Crystal	Symmetry	Case	Method	Remark	Formation energy [eV]
In2PAs	P-4m2	neutral vacancy on the arsenic sublattice, 32 atoms per supercell, pure elements as reference	revPBE	doubtful: it includes the strain energy of another functional's geometry	2.1
Cu7Ir	P4/mmm	neutral vacancy on the copper sublattice (site 2 of 4), 32-site supercell, μ_Cu at the Cu-rich limit	PBEsol	-	1.8
SnSi7	P-43m	neutral silicon antisite on the tin site, 32-site supercell, μ_Si at the Si-rich limit	MACE-MPA-0 (machine-learned potential)	-	0.0
InZnScO4	R3m	neutral zinc antisite on the scandium site, 28 atoms per supercell, pure elements as reference	PBEsol	-	6.3
Ta2ScYO8	P2	neutral oxygen self-interstitial, 24 atoms per supercell, pure elements as reference	r2SCAN	-	1.3
MoN	P63/mmc	neutral vacancy on the molybdenum sublattice (site 1 of 2), 32-site supercell, μ_N at the N-rich limit	PBE	-	0.2
InGa2P3	P3m1	neutral P vacancy (next to 1 Ga and 3 In), 24-atom cell, from the pure elements	LDA	doubtful: it includes the strain energy of another functional's geometry	2.3
Al4P3As	Amm2	neutral vacancy on the phosphorus sublattice (site 2 of 2), 32 atoms per supercell, pure elements as reference	r²SCAN+D4	doubtful: it includes the strain energy of another functional's geometry	4.7
Ir3Al	Pm-3m	neutral Ir-on-Al antisite, 32-atom cell, Ir-rich	rev-vdW-DF2	doubtful: it includes the strain energy of another functional's geometry	-0.7
MnFePd6	Fm-3m	neutral Pd vacancy, 32-atom cell, from the pure elements	rVV10	-	1.5
Mn2GaAlSn2	P4mm	neutral Sn-on-Ga antisite, 24-atom cell, from the pure elements	PBEsol	-	0.8
In4PAs2Sb	P3m1	neutral Sb-on-As antisite (site 1 of 2), 32-atom cell, from the pure elements	SevenNet-0 (machine-learned potential)	-	0.4
Al2Se3	Cc	neutral vacancy on the selenium sublattice (site 2 of 3), 30-site supercell, μ_Al at the Al-rich limit	PBE+D3(BJ)	doubtful: it includes the strain energy of another functional's geometry	2.1
delafossite AgAlO2	R-3m	neutral Ag vacancy, 28-atom cell, from the pure elements	PBEsol+D3(BJ)	doubtful: it includes the strain energy of another functional's geometry	1.6
Al4NiCo2Ir	Pmm2	neutral vacancy on the aluminum sublattice (next to 2 Co, 4 Ir and 2 Ni), 32 atoms per supercell, pure elements as reference	MACE-MPA-0 (machine-learned potential)	-	2.6
Si7C3	Cm	neutral vacancy on the carbon sublattice (site 3 of 3), 30-site supercell, μ_Si at the Si-rich limit	PBE+D3	doubtful: it includes the strain energy of another functional's geometry	-0.8
ZnMnS2	Cm	neutral zinc antisite on the manganese site, 32 atoms per supercell, pure elements as reference	PBE	-	-0.3
ZrHfGe2O8	I-4m2	neutral vacancy on the germanium sublattice (site 2 of 2), 36 atoms per supercell, pure elements as reference	PBEsol	-	11.6
Ti3HfN4	C2/m	neutral interstitial oxygen, 32 atoms per supercell, pure elements as reference	PBEsol	-	1.2
Zr4Co4BiSb3	P-43m	neutral Co interstitial, 24-atom cell, from the pure elements	PET-OMat-S (machine-learned potential)	-	1.5
GaIn2LuO6	R3	neutral vacancy on the gallium sublattice, 40 atoms per supercell, pure elements as reference	PBE	-	9.3
Mg2Zr3O8	P63mc	neutral O vacancy (next to 1 Mg and 3 Zr), 26-atom cell, from the pure elements	PBE	-	6.8
ilmenite-type MnMgO3	-	neutral magnesium antisite on the manganese site, 40 atoms per supercell, pure elements as reference	r2SCAN	-	2.6
PbLi8O6	R-3	neutral lithium self-interstitial, 30 atoms per supercell, pure elements as reference	SCAN	doubtful: it includes the strain energy of another functional's geometry	-0.3
GaAlP2	R3m	neutral P vacancy (next to 1 Al and 3 Ga), 32-atom cell, from the pure elements	r2SCAN	-	3.8
In2Ni3S2	R-3m	neutral vacancy on the indium sublattice (6-fold site), 28 atoms per supercell, pure elements as reference	SevenNet-0 (machine-learned potential)	-	1.2
InScY2N4	R3m	neutral scandium antisite on the indium site, 32 atoms per supercell, pure elements as reference	LDA	doubtful: it includes the strain energy of another functional's geometry	-4.3
TaNbVN3	P3	neutral V-on-Ta antisite, 36-atom cell, from the pure elements	PBE	doubtful: it includes the strain energy of another functional's geometry	0.5
Pd2PtIrSi4	Pm	neutral vacancy on the iridium sublattice, 32 atoms per supercell, pure elements as reference	SevenNet-0 (machine-learned potential)	-	1.9
Ti2SiGe	Pmmm	neutral interstitial hydrogen, 32 atoms per supercell, pure elements as reference	PBE	-	0.8
GeSiO4	Cc	neutral silicon antisite on the germanium site (site 1 of 2), 24 atoms per supercell, pure elements as reference	PET-OMat-S+D3(BJ) (machine-learned potential)	-	-3.5
Zn2Cd2SSe3	Pm	neutral vacancy on the selenium sublattice (site 3 of 3), 32 atoms per supercell, pure elements as reference	PBEsol	-	3.2